First-principles data

At the DD-PBE0 level, V_O defect in amorphous InGaZnO₄ with a low density of 4.75 g/cm³ (independent structural model 5 with 168 atoms) (remark: a learned potential made the glass; not checked against measurements; corrected for the glass's own relaxation) shows a minimax barrier for long-range diffusion starting at the lowest-energy site, charge state +2 of 1.51 eV.
According to r²SCAN ΔSCF on r²SCAN+rVV10 geometries, a C atom (in C2H5S; bonded to 3 H and C) of reacted EtSH (split into C2H5S (on Mo) and H (on Mo)) on Mo(110)-(2×1) with 0.5 ML of O in threefold hollow sites (surface coverage 0.89 nm⁻²) (remark: not checked against measurements; other products may be lower; the hole is probably overscreened in this small cell) has a core-level C 1s binding-energy shift (relative to C bonded to 3 H and C in gaseous EtSH, after adding the adsorbate-free surface's work function) of -0.85 eV and a final-state (screening) part of the C 1s shift (relative to C bonded to 3 H and C in gaseous EtSH, after adding the adsorbate-free surface's work function) of -1.72 eV.
At the a mean-field microkinetic model on optB88-vdW//rev-vdW-DF2 (worse than guessing on published processes) level, thermal ALD of CuAl2 on Al-terminated θ-CuAl2(001) from [Cu(Me-amd)]2, then AlH3(N(CH3)3) (doses: 10 Pa for 2 s then 100 Pa for 10 s, with 5 s purges, Me-amd: N,N'-dimethylacetamidinate) (remark: this model missed its lab check; growth from the precursor alone may be false; the precursor already loosens a ligand as it lands; the model has no sink for the precursor's carbon, so any that stays limits growth; saturation is unsure, as dense layers rebuild the surface; the cycles deposit an excess of the co-reactant's metal, off the film's composition, with solid AlN favoured; the co-reactant alone keeps depositing its own metal) shows a net growth per cycle of aluminum at a deposition temperature of 100 °C of 850 atoms/nm² and a net growth per cycle of copper at a deposition temperature of 100 °C of 3.5 atoms/nm².
According to B3LYP-D4/C-PCM, the first transition state in the aqueous cleavage of the Si-Si bond of Si(SiH3)2(OH)-SiH3 (a cluster model of silicon) by HF2⁻ with NH4⁺ (3 further explicit waters, etchant at 1 mol/L, its parts already together, associative path; at this point: Si-F forms) has a distance between the central Si and the leaving Si of 2.394 Å, a magnitude of the imaginary wavenumber of 131 cm-1, a bond-forming Si–F distance of 2.179 Å and a ∠(incoming group···central atom–leaving group) of 174 °.
According to HSE06-D3(BJ)//r²SCAN+rVV10, tetrakis(dimethylamido)hafnium adsorbed on a full inhibitor layer of butylphosphonic acid (bound by BuPO3H2 + OH* → PC4H10O3* + H2O; 3.4 per nm²), less one molecule per cell, on amorphous SiO2 with 4.1 OH per nm² (1.45 nm² cell) (remark: not checked against measurements; one patch of a glass that a learned potential made; the slab has a lower form) has a ΔE_ads for the molecularly adsorbed state (negative = stable) of -1.38 eV.
According to r²SCAN+rVV10, 3-hexyne adsorbed on AlN(0001) with every outermost Al atom capped, 75% by NH₂ and 25% by NH₃ (simulation cell cross-section 1.00 nm²) (remark: the polar slab has an unscreened field) has an adsorption-induced change in cell dipole moment, positive with the positive end outward of 0.02 e Å, a zero-point energy correction to the adsorption energy of 0.02 eV and a harmonic ΔS of adsorption at 250 °C and 1 bar of -164 J/(mol K).
At the DD-r²SCAN level, a Cd_Si center in zincblende SiGe (ordered alloy, total magnetic moment 1 μB for q = -1 and 0 μB for q = -2) (remark: such values missed their lab check) shows a photoluminescence linewidth at 0 K for recombination of a conduction-band electron with the defect in charge state -1 of 0.12 eV and a 0 K emission peak width (FWHM) for capture of a VBM hole by the -2 charge state of 0.06 eV.
At the rev-vdW-DF2//r²SCAN+rVV10 level, the etch step (*Si)SiCl3 + HF(g) → *SiH + SiCl3F(g) (HF breaking the last Si-Si back bond) on Si(111) with one H bonded to every outermost Si atom (1.15 nm^2 surface supercell) (remark: not checked against measurements) shows an adsorption energy of the reactant in the initial state, negative when bound of -0.19 eV, an overall reaction energy, separated reactants to separated products of -0.86 eV, a reaction energy before product desorption, relative to the separated reactants of -1.02 eV and a reaction energy of the product desorption step of 0.15 eV.
At the r²SCAN+rVV10 level, pseudomorphic 2 ML Au/Ru(0001) (remark: the added element's arrangement is assumed) shows a work function Φ of 5.3 eV.
At the rev-vdW-DF2 level, B in place of one Si atom 5.4 Å below the Si-terminated C49-TiSi2(021) surface (axes a < c < b) (remark: this method missed its lab check on pure metals; the real surface would probably be partly covered by its own adatoms) shows a substitution energy of B for Si (B referenced to gas-phase BH₃ minus 3/2 H₂, Si to solid Si) of -0.54 eV.
At the HSE06-D3(BJ)//r²SCAN+rVV10 level, the reaction HfCl4 → HfCl3* + Cl* (dissociative adsorption) on bare a-HfO₂ (slab area 1.19 nm² per cell) (remark: r2SCAN+rVV10 missed its lab check on barriers; a lower path may exist; one patch of a glass that a learned potential made) shows an activation energy from the adsorbed state of 0.51 eV, a ΔE‡ relative to separated reactants of -2.49 eV and a backward energy barrier of 0.34 eV.
According to DFT-HSE06, the Σ7 (321)[-111] symmetric tilt grain boundary in diamond-cubic C (remark: not checked against measurements) has an excess energy of the grain boundary per unit area of 4.235 J/m2.
According to PBE0-D3(BJ), the gas-phase reaction Ir(MeCp)(cod) + NH3 → Ir(NH2)(cod) + MeCpH (cod: 1,5-cyclooctadiene) (remark: not checked against measurements; a species has a lower, rearranged form) has a molar enthalpy of reaction, Δ_rH_m, at 298 K of 224.2 kJ mol⁻¹ and a ΔS_rxn at 298 K and 1 bar of 51 J/(mol K).
According to HSE06 on r²SCAN geometries, a Zn atom (neighbours O at 1.92, 2.00, 2.02 and 2.04 Å; nearest metal Zn at 2.74 Å; 2.19 Å from the defect) at an O vacancy (charge +1; the missing O was bonded to 1 Ga and 3 Zn; nearest metals Zn at 1.6 Å, Zn at 1.9 Å, Zn at 2.2 Å, Ga at 3.2 Å and Zn at 3.2 Å) in amorphous GaZnO_x (Ga/Zn = 1/2) (remark: a learned potential made the glass; this form is never the stable one in HSE06) has a spin-up minus spin-down s-electron count in the atomic PAW sphere of 0.005 electrons, a p contribution to the atom's net spin in its projector augmented-wave (PAW) sphere of 0.008 electrons and a d-orbital spin population in the atom's PAW sphere of 0.012 electrons.
At the RPBE//r²SCAN+rVV10 level, the reaction HBr(g) → Br(surface) + 1/2 H2(g) on clean p(2×2)-reconstructed Ge(100) surface with asymmetric (buckled) dimers after uptake of 6.3 Br atoms/nm² (1.28 nm^2 surface supercell) (remark: r2SCAN+rVV10 missed its lab check on metals) shows a mean reaction energy between zero coverage and this coverage of -0.95 eV.
At the r²SCAN+rVV10 with PBEsol's Born charges and ε∞ level, Zn-substituted perovskite SrTiO₃ (1 Zn on Sr sites per 8 formula units) (stress-free, space group Amm2, pseudocubic axes a ≤ b ≤ c, single domain at 0 K and fixed strain) (remark: this method missed its lab check; the cell is polar, so this may be a frozen ferroelectric's response; omits the quantum motion that keeps real SrTiO3 non-polar) shows a large-signal εr (E ∥ a, ±1 MV/cm) of 124, an induced polarization P_ind (1 MV/cm, E ∥ a) of 10.89 μC cm⁻² and an energy storage density at 1 MV/cm along the a axis of 4.58 J/cm³.
At the B3LYP-D4/C-PCM with no outer waters level, [MoOF₄(OH)]2- in aqueous media (S = 1/2 state in an octahedral environment) shows a shortest bonded Mo–F distance of 1.981 Å, a max. Mo-F bond distance of 2.055 Å, a bond distance between molybdenum and the oxo oxygen of 1.707 Å and a Mo–OH bond length of 1.978 Å.
According to transition-state theory on r²SCAN+rVV10, the reaction HfCp(NMe2)3 → Hf(C5H5)(NMe2)2* + NMe2* (HfCp(NMe2)3 = (cyclopentadienyl)tris(dimethylamido)hafnium) at a full inhibitor layer of butylamine (bound by BuNH2 → C4H10N* + ½ H2; 6.1 per nm²), less one molecule per cell, on pristine Cu(111) (supercell area 1.48 nm², p_gas = 10 Pa) (remark: not checked against measurements; a surface atom is drawn up, over an unknown barrier; from a constrained structure, not a true saddle; its electronic state is in doubt; with estimated vibrations) has a log10 of the frequency factor for reaction of the adsorbed molecule in s⁻¹ at 250 °C of 9.8 and a log10 of the forward rate constant from the adsorbed state (s⁻¹) at 250 °C of -36.2.
According to RPBE ΔSCF on r²SCAN+rVV10 geometries, a P atom (bonded to 3 H, and to Ta of the surface) of intact adsorbed PH3 on bare cubic TaN(100), distorted (coverage 0.65 per nm²) (remark: not checked against measurements; the thin slab distorts; the surface is metastable, as it has a lower form; the slab is probably too thin, so it may be 0.4 eV off) has a P 2p3/2 binding energy shift relative to P bonded to 3 H in gas-phase PH₃, with the work function of the adsorbate-free surface added of -2.13 eV.
According to DFT-r2SCAN, a Ga atom (neighbours O at 1.84, 1.88, 1.93 and 1.95 Å; nearest metal In at 2.97 Å; 1.8 Å from the defect) at an O vacancy (charge +1; the missing O was bonded to 1 In, 2 Ga and 1 Zn; nearest metals Ga at 1.8 Å, Ga at 1.9 Å, In at 2.2 Å, Zn at 2.2 Å and In at 3.7 Å) in amorphous In-Ga-Zn oxide (In:Ga:Zn = 2:1:1) (remark: a learned potential made the glass; this form is never the stable one in HSE06) has a spin-up minus spin-down s-electron count in the atomic PAW sphere of 0.017 electrons, a p contribution to the atom's net spin in its projector augmented-wave (PAW) sphere of 0.023 electrons and a d-orbital spin population in the atom's PAW sphere of 0.013 electrons.
According to DFT (LDA), wz-Al₀.₇₅Sc₀.₂₅N with a cation-site B concentration of 8.33% (biaxially strained (0%) (0001) film, single Al₃₂Sc₁₂B₄N₄₈ SQS, coherent polarization reversal through the layered hexagonal phase) (remark: the same calculation in r2SCAN+rVV10 missed its lab check; real films switch at far lower fields) has an intrinsic switching field from the maximum slope of the energy path, forward of 18.1 MV/cm and an intrinsic coercive field from the maximum slope of the switching path, backward of 20.1 MV/cm.
At the DFT-HSE06 level, the nitrogen-on-oxygen substitutional defect in amorphous indium-gallium-zinc oxide (In:Ga:Zn molar ratio of 1:3:2) (site: O, original bonds: O–Ga 1.82 Å, O–Ga 1.88 Å, O–Zn 1.94 Å) (remark: a learned potential made the glass; not checked against measurements, and a related check on crystals missed; one site in one model) shows an ε(1+/1−) − Ev of 1.60 eV.
At the HSE06 on r²SCAN geometries level, a Ga atom (bonded to 4 O; 3.75 Å from the defect) at an O vacancy holding one H (charge -1; as H on metal; the missing O was bonded to 1 Ga and 3 Zn; nearest metals Ga at 1.5 Å, Zn at 1.7 Å, Zn at 1.8 Å, Zn at 2.0 Å and Ga at 3.3 Å) in amorphous GaZnO_x (Ga/Zn = 1/1) (remark: such values missed their lab check; a learned potential made the glass; metals trap two of the electrons, and in HSE06 such forms are almost never as stable as charge +1; the sign means little, as η is near 1) shows a NQCC C_Q for Ga-71 of -21.7 MHz.
According to rev-vdW-DF2, H2 adsorbed on Si-terminated IrSi(011) (axes b < a < c) (remark: this method missed its lab check on binding energies) has a harmonic ΔG_ads at 200 °C, 10 Pa of 0.66 eV, a harmonic ΔG_ads at 300 °C, 10 Pa of 0.80 eV and a harmonic ΔG_ads at 400 °C, 10 Pa of 0.93 eV.